DFT results

hybrid DFT (HSE06) run on Nb3Ge2 (P4/mbm, no. 127), neutral Ge-on-Nb antisite defect (6-fold site), 30-atom supercell, Ge-rich conditions (remark: doubtful: it includes the strain energy of another functional's geometry) finished: ΔEf = 1.92 eV
DFT (LDA) run on BaSrCaRuO6 (F-43m, no. 216) (remark: not the ground state; doubtful) finished: volume = 13.5 Å^3/atom
revTPSS run on HgSbTeI (010) (Cm, no. 8), 10.6 Å thick layer finished: EA = 3.99 eV
hybrid DFT (HSE06) run on Au8Ag3In2 (110) (Cmmm, no. 65), 21.0 Å thick layer finished: calculated band gap = 0.00 eV